{"compound": "HfGe2SiO8", "space_group": "Cmm2", "method": "LDA", "lowest optical phonon at the zone centre (negative if imaginary) [cm⁻¹]": 70.26}
{"compound": "PbSrTi₂O₆", "space_group": "P4mm, No. 99", "method": "PBEsol", "lowest optical phonon at the zone centre (negative if imaginary) [cm⁻¹]": -68.76, "mean electronic relative permittivity": 6.995, "long-wavelength refractive index (mean over directions)": 2.645, "birefringence (extraordinary less ordinary index)": -0.118, "experimental value": "Pb0.5Sr0.5TiO3 (alloy): refractive index = 2.27 (film, at 532 nm)"}
{"compound": "L12 Fe₃Al", "method": "r²SCAN", "lowest optical phonon at the zone centre (negative if imaginary) [cm⁻¹]": 245.2}
{"compound": "Pb6SeTe5", "space_group": "P2/m", "method": "GFN1-xTB (tight binding)", "lowest optical phonon at the zone centre (negative if imaginary) [cm⁻¹]": -36.20}
{"compound": "Pb₅STe₄", "space_group": "I4/mmm, No. 139", "method": "GFN1-xTB (tight binding)", "lowest optical phonon at the zone centre (negative if imaginary) [cm⁻¹]": -182.6}
{"compound": "CdZnO₂", "space_group": "R3m, No. 160", "system": "[0001] axis strained by +3%, remaining dimensions unchanged", "method": "PBE", "lowest optical phonon at the zone centre (negative if imaginary) [cm⁻¹]": 68.92}
{"compound": "WC-type HfS", "method": "LDA", "lowest optical phonon at the zone centre (negative if imaginary) [cm⁻¹]": 322.1}
{"compound": "w-BN", "system": "biaxially strained by -0.75% in the (0001) plane", "method": "PBEsol", "lowest optical phonon at the zone centre (negative if imaginary) [cm⁻¹]": 469.4}
{"compound": "NaLaTi2O6", "space_group": "P4/mmm", "method": "PBE", "lowest optical phonon at the zone centre (negative if imaginary) [cm⁻¹]": -67.35}
{"compound": "TiHfSi", "space_group": "P63/mmc", "method": "PBE", "lowest optical phonon at the zone centre (negative if imaginary) [cm⁻¹]": 105.8}
{"compound": "Sr2N", "space_group": "R-3m", "system": "+2.4% uniaxial strain along [0001]", "method": "r²SCAN", "lowest optical phonon at the zone centre (negative if imaginary) [cm⁻¹]": 100.6}
{"compound": "orthorhombic CaF₂", "method": "PET-OMAD-S (machine-learned potential)", "lowest optical phonon at the zone centre (negative if imaginary) [cm⁻¹]": 83.39}
{"compound": "gamma''-FeN", "system": "-1.6% [110] uniaxial strain", "method": "PET-OMat-S (machine-learned potential)", "lowest optical phonon at the zone centre (negative if imaginary) [cm⁻¹]": 607.7}
{"compound": "Na₂TiMoO₆", "space_group": "P4/mmm, No. 123", "method": "PBE", "lowest optical phonon at the zone centre (negative if imaginary) [cm⁻¹]": -204.7}
{"compound": "NiSi₂", "space_group": "Fm-3m, No. 225", "method": "PET-MAD-S 1.6 (machine-learned potential)", "lowest optical phonon at the zone centre (negative if imaginary) [cm⁻¹]": 324.6}
{"compound": "PbCdSSe", "space_group": "Pmm2, No. 25", "method": "PBEsol", "lowest optical phonon at the zone centre (negative if imaginary) [cm⁻¹]": 29.63}
{"compound": "Al₂CO", "space_group": "P-6m2, No. 187", "system": "at a pressure of 9 GPa", "method": "r²SCAN", "lowest optical phonon at the zone centre (negative if imaginary) [cm⁻¹]": 339.2}
{"compound": "Co₂ZnC", "space_group": "Fm-3m, No. 225", "method": "MACE-MPA-0 (machine-learned potential)", "lowest optical phonon at the zone centre (negative if imaginary) [cm⁻¹]": -386.3}
{"compound": "CsSn₂PCl₆", "space_group": "P4/mmm, No. 123", "method": "PET-OMAD-S (machine-learned potential)", "lowest optical phonon at the zone centre (negative if imaginary) [cm⁻¹]": -40.85}
{"compound": "α-PbF₂", "space_group": "Pnma, No. 62", "method": "r²SCAN", "lowest optical phonon at the zone centre (negative if imaginary) [cm⁻¹]": 23.90, "mean electronic relative permittivity": 3.434, "long-wavelength refractive index (mean over directions)": 1.853, "experimental value": "refractive index = 1.847 (9-coordinated Pb, at 589 nm, mean over crystal directions if anisotropic); PbF2 (fluorite, Fm-3m): electronic permittivity = 2.9 (approximate value)"}
{"compound": "rocksalt TiN", "system": "sheared by +3.6% between the [110] and [001] axes", "method": "PET-OMAD-S (machine-learned potential)", "lowest optical phonon at the zone centre (negative if imaginary) [cm⁻¹]": 526.5}
{"compound": "Cd2SeTe", "space_group": "P3m1", "system": "+3% biaxial strain in the (0001) plane", "method": "PET-OMat-S (machine-learned potential)", "lowest optical phonon at the zone centre (negative if imaginary) [cm⁻¹]": 32.33}
{"compound": "YInAlN₃", "space_group": "P3m1, No. 156", "method": "optB88-vdW", "lowest optical phonon at the zone centre (negative if imaginary) [cm⁻¹]": 100.7}
{"compound": "In₃BN₄", "space_group": "P3m1, No. 156", "method": "LDA", "lowest optical phonon at the zone centre (negative if imaginary) [cm⁻¹]": -272.2}
{"compound": "orthorhombic perovskite RbNbO₃", "method": "PBEsol", "lowest optical phonon at the zone centre (negative if imaginary) [cm⁻¹]": 29.72, "mean electronic relative permittivity": 5.382, "long-wavelength refractive index (mean over directions)": 2.320}
{"compound": "AuScZn₂", "space_group": "Fm-3m, No. 225", "system": "at the lattice parameters of AuAgZn₂", "method": "revPBE", "lowest optical phonon at the zone centre (negative if imaginary) [cm⁻¹]": 143.3}
{"compound": "MgCdZnO₃", "space_group": "P3m1, No. 156", "system": "[0001] axis strained by +4.5%, remaining dimensions unchanged", "method": "PBE", "lowest optical phonon at the zone centre (negative if imaginary) [cm⁻¹]": 65.40}
{"compound": "YInGa₂N₄", "space_group": "Cm, No. 8", "method": "PET-OMAD-S (machine-learned potential)", "lowest optical phonon at the zone centre (negative if imaginary) [cm⁻¹]": -243.3}
{"compound": "In₃ClBr₂", "space_group": "P-6m2, No. 187", "method": "PBE", "lowest optical phonon at the zone centre (negative if imaginary) [cm⁻¹]": 19.06}
{"compound": "Zr₂N₂S", "space_group": "P-3m1, No. 164", "system": "biaxially strained by +2.4% in the (11-20) plane", "method": "PBE", "lowest optical phonon at the zone centre (negative if imaginary) [cm⁻¹]": 138.5}
{"compound": "GaAlNAs", "space_group": "P3m1, No. 156", "method": "MACE-MPA-0 (machine-learned potential)", "lowest optical phonon at the zone centre (negative if imaginary) [cm⁻¹]": 133.1}
{"compound": "Zn₄SeTe₃", "space_group": "Pmm2, No. 25", "method": "PET-OMAD-S+D3(BJ) (machine-learned potential)", "lowest optical phonon at the zone centre (negative if imaginary) [cm⁻¹]": 45.76}